Calculated properties

BaAl4O7 (Pnma, no. 62), magnesium on the aluminum site, site 8d at 0.16 0.0 0.8; HSE06 hybrid DFT (remark: further charges may be stable); ε(0/+) − Ev: 0.82 eV; donor ionization energy (0/+): 5.22 eV; acceptor ionization energy (−/0): 1.05 eV; Ec − ε(−/0): 4.98 eV
ZnO, lithium on the zinc site complexed with copper on the zinc site; r2SCAN meta-GGA; acceptor ionization energy (−/0): 0.44 eV
CrHfTe4 (P2/m, no. 10); r2SCAN+rVV10; exfoliation energy normalised by in-plane area: 20.6 meV Å⁻²; exfoliation energy E_exf: 90 meV atom⁻¹; monolayer DOS at EF: 0.28 per eV per atom; Φ_monolayer: 5.42 eV; monolayer total magnetic moment: 2.68 μB per formula unit
MgAl2SiN4 (I-42m, no. 121), silicon vacancy; HSE06 hybrid DFT (remark: further charges may be stable); ε(3+/4+) − Ev: 0.36 eV; Ec − ε(3+/4+): 4.13 eV; ε(2+/3+) − Ev: 1.05 eV; Ec − ε(2+/3+): 3.43 eV; ε(+/2+) − Ev: 1.96 eV; Ec − ε(+/2+): 2.52 eV
Cd3Se2S (Cc), (010) surface, ending in Cd2SeS over Cd2Se2, from the bulk band edges; HSE06 hybrid DFT; ionisation energy: 6.3 eV
SrMg2As2 (P-3m1, no. 164), magnesium antisite on the strontium site, in the growth that favours it most; r2SCAN+rVV10 with HSE06 band edges; charge-state 0 formation energy (EF at the VB maximum): 0.58 eV
β-Ga2O3, interstitial iron (Fe_i) diffusion, charge state +3, unpaired electrons: 5; HSE06 hybrid DFT; migration barrier along [0 1 0]: 0.66 eV
(011)-oriented Y4Ni3Al surface (Pmm2, no. 25), outermost layer Y, subsurface Al; r2SCAN meta-GGA; work function Φ: 3.6 eV
LaPdBi (F-43m, no. 216), carbon on the bismuth site; r2SCAN+rVV10 with HSE06 band edges; acceptor ionization energy (−/0): 0.01 eV; Ec − ε(−/0): 0.47 eV
(001)-oriented beta-Cu2P2O7 surface, outermost layer half a layer of Cu, subsurface 2 O; r2SCAN meta-GGA; surface energy per unit area: 0.7 J/m²
ordered Mg0.75Zn0.25Se (P-43m, no. 215), hydrogen interstitial, in the growth that favours it most; r2SCAN+rVV10 with HSE06 band edges; charge-state +1 formation energy (EF at the VB maximum): 0.21 eV; charge-state -1 formation energy (EF at the VB maximum): 3.96 eV
BaSrCu2Se2F2 (P4mm, no. 99), selenium vacancy, site 1a at 0 0 0.5; HSE06 hybrid DFT; ε(0/2+) − Ev: 0.54 eV; Ec − ε(0/2+): 1.99 eV; acceptor ionization energy (−/0): 2.38 eV; Ec − ε(−/0): 0.15 eV; ε(2−/−) − Ev: 2.48 eV; Ec − ε(2−/−): 0.05 eV